First-principles data

* wakefieldite (yttrium orthovanadate), gap: G0W0: the Bethe-Salpeter equation (on r²SCAN's bands, from G0W0's gap) calculated photon energy of the first bright exciton (counted from G0W0's gap) 4.23 eV